Calculated properties

Formula  Space group  System  Theory  Remark  Result
a-In-Zn-O (cation ratio In:Zn = 1:2)  -  O atom (bonded to 2 In and 2 Zn; 2.69 Å from the defect) at an O vacancy holding two H (charge 0; as two H on metals; the missing O was bonded to 4 In; nearest metals In at 2.3 Å, In at 2.6 Å, In at 2.6 Å, In at 2.8 Å and Zn at 3.0 Å)  LAK on r2SCAN geometries  such values missed their lab check; a learned potential made the glass  quadrupole coupling C_Q of ¹⁷O 3.29 MHz
Sn substituting for one Ta atom at a depth of 4.2 Å in Si-terminated TaSi2(10-12)  -  -  RPBE on rescaled rev-vdW-DF2 geometries  the same calculation in rev-vdW-DF2 missed its lab check on pure metals; metastable, as a structure with a displaced host atom lies lower  substitution energy (Sn taken from solid α-Sn, Ta returned to solid Ta) 4.85 eV
GaN  -  interstitial Pt (Pt_{i}), in its lowest form at each charge  HSE06 hybrid DFT  not checked against measurements  lowest principal value of the elastic dipole (positive if it expands the crystal) (charge +2, Fermi level at the valence band top) 25.8 eV; middle principal value of the elastic dipole (positive if it expands the crystal) (charge +2, Fermi level at the valence band top) 28.3 eV; highest principal value of the elastic dipole (positive if it expands the crystal) (charge +2, Fermi level at the valence band top) 31.8 eV
hexagonal TaN  P-62m  interstitial O (O_{i}), most stable site, O next to 4 Ta and 6 N, O taken from H2O with release of H2  r2SCAN+rVV10 on rescaled r2SCAN geometries  not checked against measurements  solution energy (without zero-point energy) -0.01 eV; solution energy (with zero-point energy from r2SCAN) -0.19 eV
ZnSe  -  interstitial Na (Na_{i})  HSE06 + a hydrogenic model with r2SCAN's band mass  a lower state may be missing; the host's gap may be too narrow; this method missed its lab check  transition level above valence band (+1/0) 2.40 eV; transition level below conduction band (+1/0) 0.02 eV
α-cristobalite SiO2(101) surface with 4.9 single silanols/nm²  -  etch step (*O)3Si(OCH3) + HF(g) → (*O)3SiF + CH3OH(g) (HF replacing OCH3), 1.63 nm² cell  transition-state theory on HSE06-D3(BJ)//r2SCAN+rVV10 with a CCSD(T) cluster correction  r2SCAN+rVV10 missed its lab check on barriers  log10 of the rate of crossing the barrier in s⁻¹ (from the gas at 1 Torr, per free site, 250 °C) -4.8; log10 of the rate of crossing the barrier in s⁻¹ (from the gas at 1 Torr, per free site, 600 °C) -2.0; log10 of the rate constant of crossing the barrier in s⁻¹ (from the adsorbed state, 25 °C) -9.7; log10 of the rate constant of crossing the barrier in s⁻¹ (from the adsorbed state, 250 °C) -0.3; log10 of the rate constant of crossing the barrier in s⁻¹ (from the adsorbed state, 600 °C) 4.8
a-Ga-Zn-O (cation ratio Ga:Zn = 2:1)  -  Ga atom (bonded to 4 O; 2.39 Å from the defect) at an O vacancy (charge +2; the missing O was bonded to 3 Ga; nearest metals Ga at 2.4 Å, Ga at 2.5 Å, Ga at 2.6 Å, Ga at 2.8 Å and Zn at 3.0 Å)  r2SCAN meta-GGA  not checked against measurements; a learned potential made the glass; includes a lasting rearrangement of the glass; without the cell's charged background, about 0.2 eV higher per unit of positive charge; with the core hole its sign may differ  initial-state Ga 1s binding-energy shift (relative to its element's mean in the defect-free film) -0.36 eV; initial-state Ga 1s binding-energy shift (relative to the same atom without the defect) -0.01 eV
N_O in amorphous In-Ga-Zn-O (In:Ga:Zn = 2:3:1)  -  Fermi level at the conduction band minimum, against ½N2 and ½O2  r2SCAN meta-GGA  a learned potential made the glass; not checked against measurements, and a related check on crystals missed; a single hole may be bound too weakly  standard deviation over sites of the formation energy (charge 0) 0.15 eV
clean Ru(0001) surface  -  HfCl4 adsorbed on a full inhibitor layer of butylamine (bound by BuNH2 → C4H10N* + ½ H2; 2.5 per nm²), 1.57 nm² cell, gas at 10 Pa  transition-state theory on r2SCAN+rVV10  not checked against measurements; with estimated vibrations  log10 of the equilibrium fractional coverage by the intact molecule, ignoring reactions (250 °C) -4.1
O* on Al/Co-terminated CoAl(110)  -  1.5 O atoms/nm², most stable site  rev-vdW-DF2  -  vibrational frequency of O in the fixed host (lowest of three modes) 284 cm⁻¹; vibrational frequency of O in the fixed host (middle of three modes) 458 cm⁻¹; vibrational frequency of O in the fixed host (highest of three modes) 495 cm⁻¹
dissociation step c-CH(SiI2)CHCHCHCH(ad) → c-C5H5(ad) + SiI2(ad) on the Si-terminated (011) facet of IrSi (axis convention b < a < c)  -  -  harmonic transition-state theory on rev-vdW-DF2  this method missed its lab check on barriers  log10 of the forward rate constant in s⁻¹ (200 °C) 6.6; log10 of the forward rate constant in s⁻¹ (300 °C) 7.8; log10 of the forward rate constant in s⁻¹ (400 °C) 8.6; log10 of the backward rate constant in s⁻¹ (300 °C, per site at unit coverages) 10.1
a-InGaZnO4 with 6.9 OH/nm²  -  etch step *Ga + *OH + HF(g) → *Ga-F + H2O(g) (HF turning OH into H2O, with its F going to Ga), 1.16 nm² cell  transition-state theory on HSE06-D3(BJ)//r2SCAN+rVV10  not checked against measurements; one patch of a glass that a learned potential made; the barrier may be largely the molecule's release from another site; the products lie above the transition state; the surface is metastable, as it has a lower form  log10 of the rate of crossing the barrier in s⁻¹ (from the gas at 1 Torr, per free site, 600 °C) 4.1; log10 of the rate constant of crossing the barrier in s⁻¹ (from the adsorbed state, 25 °C) 6.7; log10 of the rate constant of crossing the barrier in s⁻¹ (from the adsorbed state, 250 °C) 8.9; log10 of the rate constant of crossing the barrier in s⁻¹ (from the adsorbed state, 600 °C) 10.1
the reaction MoO2F2* + SiH3* → MoO2F* + SiH3F* on Mo(110)  -  -  harmonic transition-state theory on optB88-vdW//rev-vdW-DF2  the same calculation in rev-vdW-DF2 missed its lab check on barriers; only an estimate, as no saddle converged  log10 of the forward rate constant in s⁻¹ (200 °C, per site at unit coverages) 6.4; log10 of the forward rate constant in s⁻¹ (300 °C, per site at unit coverages) 7.5; log10 of the forward rate constant in s⁻¹ (400 °C, per site at unit coverages) 8.3; log10 of the backward rate constant in s⁻¹ (300 °C, per site at unit coverages) 3.9
atomic Cl on the mixed Hf/N-terminated HfN(100) surface  -  -  optB88-vdW//rev-vdW-DF2  the same calculation in rev-vdW-DF2 missed its lab check; the program warned about an electronic state  adsorption energy (negative if bound) -4.83 eV; formation energy (against HCl(g) and H2(g)) -2.63 eV
CH3C(C)C(a) → CH3CC(a) + C(a) on the rhodium (111) surface  -  -  harmonic transition-state theory on rev-vdW-DF2  this method missed its lab check on barriers  log10 of the forward rate constant in s⁻¹ (200 °C) 2.7; log10 of the forward rate constant in s⁻¹ (300 °C) 4.6; log10 of the forward rate constant in s⁻¹ (400 °C) 6.0; log10 of the backward rate constant in s⁻¹ (300 °C, per site at unit coverages) 4.1
zincblende GeSi  -  interstitial Mg (Mg_{i}), ordered model, charge +2, no free-carrier scattering, 1e20 defects/cm³  HSE06 (partly with r2SCAN force constants) + T-matrix and Boltzmann transport  the same calculation in r2SCAN missed its lab check on dopants that give free carriers; the real, disordered material conducts heat much less well  lattice thermal conductivity at 200 K 130 W/(m K); lattice thermal conductivity at 400 K 69.0 W/(m K); lattice thermal conductivity at 600 K 48.3 W/(m K)